LAK on r²SCAN geometries run on amorphous InGaZnO4, Zn atom (bonded to 5 O; to 4 O without the defect; 3.71 Å from the defect) at an O vacancy holding one H (charge -1; as H on metal; the missing O was bonded to 1 In and 2 Ga; nearest metals Ga at 1.5 Å, Zn at 1.6 Å, Zn at 2.3 Å, Ga at 2.5 Å and Ga at 3.0 Å) (remark: such values missed their lab check; a learned potential made the glass; metals trap two of the electrons, and in HSE06 such forms are almost never as stable as charge +1) finished: quadrupole coupling C_Q of ⁶⁷Zn = 21.3 MHz